Simulation summary

Formula & Symmetry & Case & Method & Surface energy [J m⁻²] \\
\hline
Pd3AgBi & P21/m & (010) surface & r2SCAN+rVV10 & 1.28 \\